DFT results

r2SCAN meta-GGA run on Li2MnWO6 [R-3] finished: E_f = -2.24 eV per atom
r2SCAN meta-GGA run on Mg6PtCd2 [P-62m] finished: E_f = -0.31 eV per atom
r2SCAN meta-GGA run on LaB3N4 [P-6m2] (remark: without LO-TO splitting) finished: highest-frequency Γ mode without LO–TO splitting = 1261 cm^-1
r2SCAN meta-GGA run on La2FePtO6 [C2/m] finished: net magnetic moment μ = 0.40 μB/atom
DFT (PBE) run on ScNi2Si2 [I4/mmm] finished: lowest plasma frequency ωp along any direction = 4.29 eV, maximum directional plasma frequency ωp,max = 5.97 eV, rms Fermi velocity = 4.26 10⁵ m/s, ρλ product = 9.3 10⁻¹⁶ Ω m², ρλ figure of merit along the optimum axis = 6.7 10⁻¹⁶ Ω m², (ρλ)_max (worst axis) = 11.5 10⁻¹⁶ Ω m²
r2SCAN meta-GGA run on potassium aluminium tetrafluoride [Cm], non-spin-polarized finished: theoretical density = 2.86 g/cm3, E_coh per atom = 4.96 eV per atom
r2SCAN meta-GGA run on NaBaOs4P4 [Cmmm] finished: E_f = -0.59 eV per atom
isotropic Eliashberg theory in PBEsol run on LiRuGa2 [P4/mmm] finished: Tc (isotropic Migdal–Eliashberg) = 0.0 K
r2SCAN meta-GGA run on double perovskite barium lutetium tantalate (remark: without LO-TO splitting) finished: highest-frequency Γ mode without LO–TO splitting = 825 cm^-1
r2SCAN meta-GGA run on CaWO4 [I41/a] finished: theoretical density = 6.14 g/cm3, energy relative to competing phases = -135 meV per atom, E_coh per atom = 6.44 eV per atom; vs measured: density = 6.062 g/cm³ (scheelite)
r²SCAN, quasi-harmonic to first order run on HoPd2Si2 [I4/mmm] finished: αV/3 at room temperature (r2SCAN) = 11.4 ppm/K, average linear thermal expansion coefficient from 300 to 1000 K calculated with r2SCAN = 12.0 ppm/K, thermodynamic Gruneisen parameter γth at room temperature from the r2SCAN meta-GGA = 2.08, αV BT (300 K, r²SCAN) = 4.75 MPa/K
HSE06 hybrid DFT run on PbSnI4 [P2/m] finished: calculated band gap = 2.53 eV